{"formula": "the gas-phase reaction TiCl3(NEtMe) → TiCl3(NHMe) + C2H4", "xc": "transition-state theory on r2SCAN-D4//PBE0-D3(BJ)", "remark": "not checked against measurements", "lg(k∞/s⁻¹) at T = 200 °C": -17.1, "lg(k∞/s⁻¹) at T = 300 °C": -11.7, "lg(k∞/s⁻¹) at T = 400 °C": -7.8}
{"formula": "(111) face of TiN with a full O adlayer, one-third H-capped, occupying the positions of the missing next N layer", "case": "Si atom (in C3H9Si; bonded to 3 C, and to O of the surface) of the adsorbed product of the step O-H* + SiMe3(NMe2) → O-SiMe3* + HNMe2, at a coverage of 1.08/nm²", "xc": "r2SCAN on r2SCAN+rVV10 geometries", "remark": "an idealized termination; the product may have lower forms", "Q_Bader of Si (ground state) [e]": 2.88}
{"formula": "the gas-phase dissociation GeH3(OtBu) → GeH3 + OtBu", "xc": "PBE0-D3(BJ)//ωB97X-D3(BJ)", "remark": "not checked against measurements", "0 K bond dissociation energy [eV]": 3.54}
{"formula": "gaseous C7F8⁺", "case": "doublet, cation of: octafluorotoluene", "xc": "ωB97X-D3(BJ)", "minimum stockholder (Hirshfeld) spin population at an individual C atom": -0.04, "highest carbon atomic spin population (Hirshfeld)": 0.22}